Calculated properties

Within rev-vdW-DF2, ReW2NbS8 [Pmm2] (uniaxial [001] strain of +1.6%) is found to have a longest distance from Re to its first shell of neighbours of 2.409 Å and a mean transverse strain of -0.310 %.

ReAl6 [Cmcm] (+0.8% uniaxial strain along [100]) was studied in DFT (PBE), where its longest distance from Re to its first shell of neighbours equals 2.689 Å.

Mo3ReS5Se3 [Pm] (-1% uniaxial strain along [010]) was studied in PBE+D3(BJ), where its longest distance from Re to its first shell of neighbours equals 2.511 Å and its mean transverse strain equals 0.238 %.

Within PBE+D3(BJ), ReMo2TiS8 [Pmm2] (-1% isotropic strain within the (010) plane) is found to have a longest distance from Re to its first shell of neighbours of 2.391 Å and a strain normal to the (010) plane of 0.142 %.

ReMoO5 [Cc] (at 4 GPa) was studied in DFT (PBE), where its longest distance from Re to its first shell of neighbours equals 2.051 Å and its change in volume equals -2.567 %.

Within DFT (PBEsol), ReSb4 [P-1] (+0.5% isotropic strain within the (100) plane) is found to have a longest distance from Re to its first shell of neighbours of 2.732 Å and a strain normal to the (100) plane of -0.314 %.

Within DFT (PBEsol), ReV2NbZr2 [C2/m] (+3% isotropic strain within the (010) plane) is found to have a longest distance from Re to its first shell of neighbours of 2.706 Å and a strain normal to the (010) plane of -3.655 %.

Re2V2TaSc [Imm2] was studied in DFT (PBEsol), where its longest distance from Re to its first shell of neighbours equals 2.575 Å.